Q: What does DFT-HSE06 give for N on O's site next to Zn on Ga's site in beta-Ga2O3 (C2/m) (in its lowest form at each charge) (remark: not checked against measurements)?
A: The hydrostatic strain-induced shift in formation energy for charge state q = 0 at ΔV/V = -1.5% is 101 meV, the hydrostatic strain-induced shift in formation energy for charge state q = 0 at ΔV/V = +1.5% is -100 meV, the strain-induced shift in formation energy under -2% in-plane biaxial strain on (001), charge state q = 0 is 444 meV, the strain-induced shift in formation energy under +2% in-plane biaxial strain on (001), charge state q = 0 is -438 meV, the change in defect formation energy at -1% strain under uniaxial stress along [100], charge state 0 is 115 meV and the change in defect formation energy at +1% strain under uniaxial stress along [100], charge state 0 is -112 meV.

Q: What does DFT-HSE06 give for Ni_i in GaAs (most stable geometry for each charge state)?
A: The hydrostatic strain-induced shift in formation energy for charge state q = 0 at ΔV/V = -1.5% is 47 meV, the hydrostatic strain-induced shift in formation energy for charge state q = 0 at ΔV/V = +1.5% is -44 meV, the ΔE_f at -2% biaxial strain in the (001) plane, lowest-energy defect orientation, q = 0 is 72 meV, the ΔE_f at +2% biaxial strain in the (001) plane, lowest-energy defect orientation, q = 0 is -68 meV, the formation energy at -1% strain under [110] uniaxial stress relative to the unstrained crystal, charge state 0, energetically most favourable orientation is 9 meV and the formation energy at +1% strain under [110] uniaxial stress relative to the unstrained crystal, charge state 0, energetically most favourable orientation is -27 meV.